DFT results

1. 4H-SiC (space group No. 186), copper interstitial migration, path: the lowest for long-range travel, charge +1: HSE (remark: a rival form or path lies close; not checked against measurements) activation volume for migration (positive when the barrier increases with pressure) 1.9 Å³, biaxial strain sensitivity of the activation energy for migration, (001) plane, tension positive -17 meV/%, lower limit over orientations of the slope of hopping barrier versus tensile strain, uniaxial loading along [100] -52 meV/%, maximum strain derivative of the migration barrier over orientations, uniaxial stress along [100] (tensile strain positive) 16 meV/%
2. monoclinic HfO2 (space group No. 14), bromine interstitial migration, path: the lowest for long-range travel within one plane, charge +1: r²SCAN (remark: a rival form or path lies close; not checked against measurements) activation volume for migration (positive when the barrier increases with pressure) 3.9 Å³, biaxial strain sensitivity of the activation energy for migration, (001) plane, tension positive -210 meV/%, strain derivative of the migration barrier for uniaxial stress along [100] (tensile strain positive) 3 meV/%
3. alpha-Al2O3, bromine interstitial migration, path: the lowest for long-range travel, charge +1: HSE (remark: a rival form or path lies close; not checked against measurements) activation volume for migration (positive when the barrier increases with pressure) -1.0 Å³, biaxial strain sensitivity of the activation energy for migration, (001) plane, tension positive 225 meV/%, lower limit over orientations of the slope of hopping barrier versus tensile strain, uniaxial loading along [100] 0 meV/%, maximum strain derivative of the migration barrier over orientations, uniaxial stress along [100] (tensile strain positive) 225 meV/%
4. diamond (C), chlorine interstitial migration, path: the lowest for long-range travel, charge +1: r²SCAN (remark: this method missed its lab check) activation volume for migration (positive when the barrier increases with pressure) 0.0 Å³, lowest slope of migration energy vs. tensile biaxial strain in the (001) plane among hop orientations -188 meV/%, strain derivative of the migration barrier for biaxial strain in the (001) plane (tensile positive), maximum over orientations 344 meV/%, lower limit over orientations of the slope of hopping barrier versus tensile strain, uniaxial loading along [110] -124 meV/%, maximum strain derivative of the migration barrier over orientations, uniaxial stress along [110] (tensile strain positive) 277 meV/%
5. body-centered cubic Mo, boron interstitial migration, path: the lowest for long-range travel: r²SCAN (remark: the same calculation in PBEsol missed its lab check) activation volume for migration (positive when the barrier increases with pressure) 0.6 Å³, lowest slope of migration energy vs. tensile biaxial strain in the (110) plane among hop orientations -66 meV/%, strain derivative of the migration barrier for biaxial strain in the (110) plane (tensile positive), maximum over orientations 98 meV/%, lower limit over orientations of the slope of hopping barrier versus tensile strain, uniaxial loading along [100] -78 meV/%, maximum strain derivative of the migration barrier over orientations, uniaxial stress along [100] (tensile strain positive) 140 meV/%
6. bixbyite Y2O3, boron interstitial migration, path: the lowest for long-range travel, charge +3: GGA-PBEsol (remark: a rival form or path lies close; not checked against measurements) activation volume for migration (positive when the barrier increases with pressure) -3.4 Å³, lowest slope of migration energy vs. tensile biaxial strain in the (001) plane among hop orientations -64 meV/%, strain derivative of the migration barrier for biaxial strain in the (001) plane (tensile positive), maximum over orientations 84 meV/%, lower limit over orientations of the slope of hopping barrier versus tensile strain, uniaxial loading along [110] -38 meV/%, maximum strain derivative of the migration barrier over orientations, uniaxial stress along [110] (tensile strain positive) 89 meV/%
7. diamond cubic Si (space group Fd-3m), Pd migration by the interstitial mechanism, path: the lowest for long-range travel, charge 0: r²SCAN (remark: this method missed its lab check) activation volume for migration (positive when the barrier increases with pressure) 5.3 Å³, biaxial strain sensitivity of the activation energy for migration, (001) plane, tension positive -40 meV/%, lower limit over orientations of the slope of hopping barrier versus tensile strain, uniaxial loading along [110] -28 meV/%, maximum strain derivative of the migration barrier over orientations, uniaxial stress along [110] (tensile strain positive) -10 meV/%
8. bixbyite In2O3 (space group No. 206), cobalt interstitial migration, path: the lowest for long-range travel, charge +2: GGA-PBEsol (remark: a rival form or path lies close; not checked against measurements) activation volume for migration (positive when the barrier increases with pressure) 5.4 Å³
9. wurtzite GaN (space group P63mc), Be migration by the interstitial mechanism, path: the lowest for long-range travel within one plane, charge +2: HSE (remark: a rival form or path lies close; not checked against measurements) activation volume for migration (positive when the barrier increases with pressure) -0.6 Å³, biaxial strain sensitivity of the activation energy for migration, (001) plane, tension positive 28 meV/%, lower limit over orientations of the slope of hopping barrier versus tensile strain, uniaxial loading along [100] 9 meV/%, maximum strain derivative of the migration barrier over orientations, uniaxial stress along [100] (tensile strain positive) 11 meV/%
10. ordered Hf0.5Zr0.5O2 (space group No. 7), palladium interstitial migration, an ordered alloy, path: the lowest for long-range travel along one line, charge 0: GGA-PBEsol (remark: a rival form or path lies close; not checked against measurements) activation volume for migration (positive when the barrier increases with pressure) 3.6 Å³, biaxial strain sensitivity of the activation energy for migration, (001) plane, tension positive -149 meV/%, strain derivative of the migration barrier for uniaxial stress along [100] (tensile strain positive) -68 meV/%
11. ZB InP, sodium interstitial migration, path: the lowest for long-range travel, charge +1: r²SCAN (remark: this method missed its lab check) activation volume for migration (positive when the barrier increases with pressure) 3.0 Å³, biaxial strain sensitivity of the activation energy for migration, (001) plane, tension positive -12 meV/%, lower limit over orientations of the slope of hopping barrier versus tensile strain, uniaxial loading along [110] -28 meV/%, maximum strain derivative of the migration barrier over orientations, uniaxial stress along [110] (tensile strain positive) 16 meV/%
12. ZB GaAs, vacancy-assisted diffusion of substitutional germanium on gallium sites, path: the lowest for long-range travel, charge -2: HSE (remark: the same calculation in r2SCAN missed its lab check) activation volume for migration (positive when the barrier increases with pressure) 0.8 Å³, lowest slope of migration energy vs. tensile biaxial strain in the (001) plane among hop orientations -53 meV/%, strain derivative of the migration barrier for biaxial strain in the (001) plane (tensile positive), maximum over orientations 94 meV/%, lower limit over orientations of the slope of hopping barrier versus tensile strain, uniaxial loading along [110] -36 meV/%, maximum strain derivative of the migration barrier over orientations, uniaxial stress along [110] (tensile strain positive) 58 meV/%